r2SCAN+rVV10 run on C16H10N4O4PbS2 (#13) finished: mean Bader charge (Pb) = 1.38 e, mean Bader charge (C) = 0.38 e, mean Bader charge (O) = -1.25 e, mean Bader charge (N) = -1.33 e, mean Bader charge (H) = 0.25 e, mean Bader charge (S) = 0.17 e
r²SCAN run on CrV3S6 (#2) finished: elastic constant (C44) = 64.9 GPa, elastic constant (C55) = 63.2 GPa, elastic constant (C66) = 59.2 GPa, elastic constant (C14) = -1.8 GPa, elastic constant (C15) = 1.9 GPa, elastic constant (C16) = 12.5 GPa
r2SCAN+rVV10 run on PbSn3Te4 (#65) finished: electron effective mass = 0.18 m_e
r²SCAN run on CePt2In7 (I4/mmm) finished: electrons per atom (filled shells, In 5s) = 1.1, band centre from the Fermi level (filled shells, In 5s) = -5.64 eV, electrons per atom (filled shells, In 5p) = 1.9, band centre from the Fermi level (filled shells, In 5p) = -3.21 eV
r2SCAN+U run on 6H-SrMnO3 (P63/mmc) finished: electron effective mass = 3.30 m_e
r2SCAN+rVV10 run on La3Mg2Bi6 (#12) finished: computed band gap = 0.0 eV
r²SCAN run on CaSc2O4 (Fd-3m) finished: bulk modulus = 145 GPa
r²SCAN run on FeNiCu (#44) finished: mean Bader basin volume (Fe) = 10.8 Å³, mean Bader basin volume (Ni) = 11.7 Å³, mean Bader basin volume (Cu) = 11.4 Å³
r2SCAN+U shifted to the HSE06 gap run on BaCaMn2O5 (#123) finished: refractive index at 589 nm (across c) = 2.32, refractive index at 589 nm (along c) = 2.13
r²SCAN run on NiPd6Zn2 (#136) finished: states at the Fermi level = 0.39 per eV per atom
r²SCAN run on BaIrIn (C2/m) finished: electrons per atom (filled shells, In 5p) = 2.4, band centre from the Fermi level (filled shells, In 5p) = -1.99 eV
r²SCAN run on ScZrP (Pnma) finished: volume = 18 Å³/atom